r2SCAN run on CdZn₄Se₅ (I4̄m2), neutral Se vacancy (VSe), Se-rich conditions finished: formation energy = 2.95 eV
r2SCAN run on Sr₄Ag₃Cd (Pmm2), neutral Sr vacancy (VSr), Sr-rich conditions finished: formation energy = 1.82 eV
r2SCAN run on ZrTa3C4 (Pm-3m), neutral C vacancy, C-rich finished: formation energy = 0.56 eV
r2SCAN run on Zr₄TaN₄ (I4/m), neutral N vacancy (VN), N-rich conditions finished: formation energy = 3.80 eV